First-principles data

With optPBE-vdW, we obtain for a Te_S center in GeS2 (space group P42/nmc, #137) (1 in 16) a substitution energy E_sub of 0.95 eV. With r2SCAN+rVV10, we obtain for Li substituting for Si in Mn3Si (space group Fm-3m) (1 in 8) (remark: doubtful: the cells may be in different spin or electronic states, so their differences needn't come from the stated change) an electronic density of states near the Fermi level (within about 0.4 eV) of 0.650 states/eV per atom, a spin polarisation in the vicinity of the Fermi level of 34.42 %, a total spin magnetic moment of the cell of 53.56 μB and a max. atomic spin moment ms of 3.197 μB.